Calculated properties

CoPtSi2 [Pmn21], silver atom occupying a platinum lattice site, 1/8 substitution by DFT (r2SCAN) => density of electronic states g(E) within roughly 0.4 eV on either side of the Fermi level 0.229 states/eV per atom
ScInGa2O6 [P3m1], neutral O vacancy (next to 4 Ga), 30-atom cell, from the pure elements by rSCAN (remark: doubtful: it includes the strain energy of another functional's geometry) => ΔEf 5.2 eV
rock salt CsCl [Fm-3m], neutral vacancy on the chlorine sublattice, supercell size: 32 atoms, chemical potential limit: Cs-rich by MACE-MPA-0 (machine-learned potential) => ΔEf -0.2 eV
CuGaS2(11-20) surface [P3m1], t_film = 5.6 Å by DFT (LDA) (remark: doubtful: it includes the strain energy of another functional's geometry) => surface energy 0.5 J m⁻²
zinc blende BSb by PET-OMat-S+D3(BJ) (machine-learned potential) => highest Gamma-point phonon wavenumber of the calculated cell 645.5 cm-1
HfZrO4 [I41/a], neutral vacancy on the zirconium sublattice, 24-atom supercell, referenced to the pure elements by revPBE (remark: doubtful: it includes the strain energy of another functional's geometry) => ΔEf 15.5 eV
Ge4H, nanosheet, Cl substituted for the outermost H atoms by DFT (PBEsol) => ionisation energy 5.9 eV
InGaS3(10-10) surface [R32], t_film = 5.5 Å by DFT (PBEsol) => ionisation energy 6.4 eV
Y2Sc3AlN6(010) surface [C2/m], t_film = 9.7 Å by DFT (r2SCAN) => conduction band minimum below the vacuum level 1.8 eV
In3ScO6 [R3] by DFT (LDA) (remark: doubtful: it includes the strain energy of another functional's geometry) => E_form -2.4 eV atom⁻¹
KYS2(11-20) surface [R-3m], t_film = 8.1 Å by DFT (r2SCAN) => ionisation energy 4.9 eV
ScIn2GaO6 [R3] by DFT (r2SCAN) => calculated Eg 3.0 eV
GaAl3N4 [P3m1], neutral vacancy on the aluminum sublattice (site 2 of 3), 32-atom supercell, referenced to the pure elements by PET-OMat-S (machine-learned potential) => ΔEf 8.9 eV
GeAsSe, neutral vacancy on the germanium sublattice (site 1 of 2) in a sheet, calculated in a cell of 24 atoms by HSEsol => ionisation energy 5.5 eV
SiGeO4(100) surface [P21], t_film = 8.8 Å by DFT (PBEsol) => ionisation energy 7.1 eV
Ag5O6I [R-3c], neutral H interstitial, 24-atom cell, from the pure elements by DFT (LDA) (remark: doubtful: it includes the strain energy of another functional's geometry) => ΔEf -0.9 eV
Li2CuO2(010) surface [Immm], t_film = 5.6 Å by SevenNet-l3i5 (machine-learned potential) => surface energy 0.6 J m⁻²
InGaN2 [P3m1] by DFT (PBEsol) => unit-cell edge length a 3.354 Å, unit cell dimension c 11.00 Å
Na2Mg2SbP [Cm] by DFT (PBEsol) => incompressibility 22 GPa
4H-SiC, aluminum atom occupying a silicon lattice site (site 1 of 2), 1/16 substitution by r2SCAN+D3(BJ)-ATM => energy of substitution 1.8 eV
wurtzite AlP(11-20) surface [P63mc], t_film = 7.7 Å by PBE+D3 => calculated Eg 1.9 eV [measured: bulk AlP (phase not stated): band gap 2.45 eV (approximate)]
rutile RuO2(001) surface, t_film = 9.4 Å by MACE-MPA-0 (machine-learned potential) => surface energy 1.7 J m⁻²
InGa7Se8 [P-42m] by DFT (PBEsol) => highest Gamma-point phonon wavenumber of the calculated cell 268.3 cm-1
Sn7GeSi4C4 [Cm] by DFT (PBEsol) => calculated Eg 0.0 eV